Computed values

Al2Se2ClBr (Pmm2), -1.2% biaxial strain in the (001) plane; PBE+D3(BJ) (remark: without LO-TO splitting); highest phonon wavenumber at q = 0 (without LO–TO splitting) 391 cm-1
scandium gallium oxide (ScGaO₃) (Cm); rVV10; calculated band gap 2.78 eV
Y-Sc-Sn compound YScSn (I4/mmm); DFT (PBE); lowest zone-centre optic mode frequency (negative when imaginary) 74.79 cm-1
NbMo3 (P2/m); MACE-MPA-0 (machine-learned potential); modulus of rigidity (Hill average) 99.77 GPa; Young's modulus E in the Hill approximation 268.9 GPa; Poisson's ratio (Voigt–Reuss–Hill average) 0.347; aggregate compressional wave velocity VP 6.630 km s⁻¹; transverse elastic wave velocity in the polycrystal 3.205 km s⁻¹; Debye temperature (elastic) 423.2 K
TaSSe (P6̄m2); DFT (PBE); mean density of states in a window of roughly ±0.2 eV centred on EF 0.752 states/eV per atom
ordered Zr₀.₂₅Ti₀.₇₅O₂ (P2/m), biaxial ε∥ = -1%, (010) plane; PBEsol+U; calculated smallest valence-to-conduction band gap at the same k-point 2.377 eV
TiSiC₂ (P3m1), biaxial ε∥ = +2.4%, (0001) plane; DFT (PBE); calculated smallest valence-to-conduction band gap at the same k-point 1.323 eV
ordered HfSe₁.₅S₀.₅, 2D form; DFT (PBE) (remark: doubtful: it includes the strain energy of another functional's geometry); E_form -1.40 eV atom⁻¹